DFT results

| Crystal | System | Functional | Remark | ΔE_B(O 1s, initial state) with respect to the pristine-film O average [eV] |
|---|---|---|---|---|
| melt-quenched amorphous InGaZnO4 (quench rate 3 K/ps) | O atom (neighbours Ga at 1.87 Å (which has 4 O), In at 2.17 Å (5 O), In at 2.20 Å (5 O), Zn at 2.36 Å (4 O)), sample 3, generated by quenching, no defect introduced | r²SCAN | not checked against measurements; a learned potential made the glass | -0.03 |